Calculated properties

Compound & Space group & Case & Theory & Remark & Result \\
\hline
cubic Zr2WAu & Fm-3m & - & WC & - & electronic DOS in a window of about ±0.2 eV centered on the Fermi energy 0.782 states/eV per atom; mean Fermi speed 3.950 10⁵ m/s \\
CdPbAs2 & P-4m2 & on the lattice of CdSnAs2 & PBEsol & - & electronic DOS in a window of about ±0.2 eV centered on the Fermi energy 0.133 states/eV per atom \\
AlMo5 & Cmmm & - & r2SCAN & - & electronic DOS in a window of about ±0.2 eV centered on the Fermi energy 0.574 states/eV per atom \\
γ-TiAl & P4/mmm & -2% uniaxial strain along [001] & PBEsol & - & electronic DOS in a window of about ±0.2 eV centered on the Fermi energy 0.900 states/eV per atom; mean Fermi speed 3.676 10⁵ m/s; strain energy E_s 2.003 meV per atom; uniaxial stress (+ tensile, − compressive) -2.001 GPa \\
V3Ru & Pm-3n & on the lattice of V3Co & LAK & doubtful: the average over energy may be far from the value at the Fermi level itself, and can even change the other way & electronic DOS in a window of about ±0.2 eV centered on the Fermi energy 0.719 states/eV per atom \\
tetragonal ScGeTe & P4/nmm & - & r2SCAN & - & electronic DOS in a window of about ±0.2 eV centered on the Fermi energy 0.428 states/eV per atom \\
hexagonal V2Cu3Ir3 & P-6m2 & - & PBEsol & - & electronic DOS in a window of about ±0.2 eV centered on the Fermi energy 0.693 states/eV per atom; modulus of rigidity (Hill average) 120.1 GPa; aggregate Young's modulus Y (VRH) 313.2 GPa; elastic stiffness constant C11 465.5 GPa; elastic stiffness constant C12 194.0 GPa; elastic stiffness constant C13 154.2 GPa \\
orthorhombic SrCaMg4In2Sn2 & Amm2 & - & BEEF-vdW & - & electronic DOS in a window of about ±0.2 eV centered on the Fermi energy 0.290 states/eV per atom \\
trigonal NbRuC & P3m1 & - & LDA & - & electronic DOS in a window of about ±0.2 eV centered on the Fermi energy 0.721 states/eV per atom; mean Fermi speed 3.981 10⁵ m/s \\
trigonal SrLaAg2Sb2 & P-3m1 & - & r2SCAN & - & electronic DOS in a window of about ±0.2 eV centered on the Fermi energy 0.356 states/eV per atom \\
trigonal RuCuAl4 & P3m1 & - & r2SCAN & - & electronic DOS in a window of about ±0.2 eV centered on the Fermi energy 0.527 states/eV per atom; direction-averaged Drude plasma frequency 6.383 eV; ab-plane unscreened plasma frequency 6.769 eV; Drude ħω_p (c-axis component) 5.533 eV; (ρλ)_avg over directions 9.754 10⁻¹⁶ Ω m²; basal-plane ρλ 8.677 10⁻¹⁶ Ω m² \\
tetragonal Ca3Zn2Ga & P4/mmm & +1% biaxial strain in the (100) plane & rev-vdW-DF2 & - & electronic DOS in a window of about ±0.2 eV centered on the Fermi energy 0.544 states/eV per atom; strain energy E_s 0.834 meV per atom; mean in-plane stress σ_∥ (positive = tensile) 0.694 GPa \\
TaVGa & Imma & -0.5% biaxial strain in the (100) plane & optB88-vdW & - & electronic DOS in a window of about ±0.2 eV centered on the Fermi energy 0.736 states/eV per atom \\
tetragonal Fe3Al2Si & P4/mmm & - & LDA & doubtful: the result may owe much to the strain of another method's geometry & electronic DOS in a window of about ±0.2 eV centered on the Fermi energy 0.960 states/eV per atom; spin polarization near E_F -29.79 %; largest local spin magnetic moment μ_spin 1.425 μ_B \\
tetragonal ZrCuSi2 & P4/nmm & on the lattice of ZrCuGe2 & mBEEF & - & electronic DOS in a window of about ±0.2 eV centered on the Fermi energy 0.409 states/eV per atom \\
tetragonal Mn2CuGe & P4/mmm & - & r2SCAN+SOC & - & electronic DOS in a window of about ±0.2 eV centered on the Fermi energy 0.667 states/eV per atom; largest local spin magnetic moment μ_spin 3.260 μ_B; max. abs. orbital moment on a single atom 0.007 μ_B \\
VMoIrRh & Pmmm & - & WC & - & electronic DOS in a window of about ±0.2 eV centered on the Fermi energy 0.864 states/eV per atom; mean Fermi speed 5.024 10⁵ m/s \\
Y2BiO2 & I4/mmm & +2.4% biaxial strain in the (100) plane & HSE06 & - & electronic DOS in a window of about ±0.2 eV centered on the Fermi energy 0.102 states/eV per atom; mean in-plane stress σ_∥ (positive = tensile) 2.797 GPa \\
MgYCu2 & Fm-3m & - & HSE06 & - & electronic DOS in a window of about ±0.2 eV centered on the Fermi energy 0.741 states/eV per atom; mean Fermi speed 5.322 10⁵ m/s \\
monoclinic Hf2TiRuN4 & P2/m & - & HSE03 & - & electronic DOS in a window of about ±0.2 eV centered on the Fermi energy 0.458 states/eV per atom \\
tetragonal Co4Ga3Ge & P4/mmm & - & HSE12s & - & electronic DOS in a window of about ±0.2 eV centered on the Fermi energy 0.347 states/eV per atom; spin polarization near E_F -40.97 %; largest local spin magnetic moment μ_spin 2.007 μ_B \\
orthorhombic MoAlSi & Fdd2 & on the lattice of TaAlSi & SOGGA & - & electronic DOS in a window of about ±0.2 eV centered on the Fermi energy 0.704 states/eV per atom \\
rhombohedral TaSe2 & R-3m & +2% biaxial strain in the (0001) plane & HISS & - & electronic DOS in a window of about ±0.2 eV centered on the Fermi energy 0.494 states/eV per atom; mean Fermi speed 5.684 10⁵ m/s \\
tetragonal V4NbC4 & I4/m & - & SG4 & - & electronic DOS in a window of about ±0.2 eV centered on the Fermi energy 0.693 states/eV per atom \\